r²SCAN gives Zn₄AuPt₃Sr₂ [P4̄m2, #115] a formation energy per atom of -0.70 eV atom⁻¹.

r²SCAN gives Zn₈CuPt₄ [Pmm2, #25] a R(450 nm) of 52 %, a R(550 nm) of 62 %, a R(633 nm) of 64 % and a R(650 nm) of 64 %.